Calculated properties

CdZn<sub>3</sub>S<sub>2</sub>Se<sub>2</sub> (Pm) by HSE06 => computed widest band gap in the vicinity of the Fermi level 2.403 eV, computed ε(lowest unoccupied) − ε(highest occupied) 2.403 eV
Na<sub>3</sub>AlAs<sub>2</sub> (Ibam), neutral arsenic vacancy, supercell size: 48 atoms by HSE06+SOC (remark: doubtful) => computed widest band gap in the vicinity of the Fermi level 0.708 eV
Cd<sub>4</sub>Hg<sub>2</sub>S<sub>5</sub>Te (C222) by evGW@r2SCAN => computed widest band gap in the vicinity of the Fermi level 0.894 eV, computed ε(lowest unoccupied) − ε(highest occupied) 0.894 eV
ZnAl<sub>2</sub>Te<sub>4</sub> (P-42m), gallium substitutional on aluminum, 1-in-8 replacement by r²SCAN => computed widest band gap in the vicinity of the Fermi level 1.648 eV, computed ε(lowest unoccupied) − ε(highest occupied) 1.648 eV
Ga5AlP2As4 (Pmm2) by DD-r2SCANH => computed widest band gap in the vicinity of the Fermi level 2.035 eV, computed ε(lowest unoccupied) − ε(highest occupied) 2.035 eV
CsAcS<sub>2</sub> (R-3m), chlorine substitutional on sulfur, 1-in-14 replacement by TASK => computed widest band gap in the vicinity of the Fermi level 4.157 eV, computed ε(lowest unoccupied) − ε(highest occupied) 0.000 eV
GaAl<sub>4</sub>BN<sub>6</sub> (P3) by HSE06 => computed widest band gap in the vicinity of the Fermi level 5.381 eV, computed ε(lowest unoccupied) − ε(highest occupied) 5.381 eV
InGaZnO<sub>4</sub> (R3m) by HSE06 => computed widest band gap in the vicinity of the Fermi level 3.042 eV, computed ε(lowest unoccupied) − ε(highest occupied) 3.042 eV; vs observed: InGaZnO4 (R-3m): band gap 3.5 eV (single crystal)
rutile TiO2 (P42/mnm), As substituting for Ti, 1 in 16 by HSE06 => computed widest band gap in the vicinity of the Fermi level 3.053 eV, computed ε(lowest unoccupied) − ε(highest occupied) 0.000 eV; vs observed: undoped TiO2 (rutile, P42/mnm): band gap 3.05 eV (approximate)
Cu<sub>3</sub>NbS<sub>3</sub>Se (R3m), magnesium substitutional on copper, 1-in-12 replacement by DD-PBE0 => computed widest band gap in the vicinity of the Fermi level 1.675 eV, computed ε(lowest unoccupied) − ε(highest occupied) 0.427 eV, M<sub>tot</sub> per cell 1 Bohr magnetons, maximum local spin moment 0.425 Bohr magnetons
MgZn2Se3 (I-4m2) by HSE06 => computed widest band gap in the vicinity of the Fermi level 2.752 eV, computed ε(lowest unoccupied) − ε(highest occupied) 2.752 eV
PbZrO<sub>3</sub> (Imma) by AM05 => computed widest band gap in the vicinity of the Fermi level 2.137 eV, computed ε(lowest unoccupied) − ε(highest occupied) 2.137 eV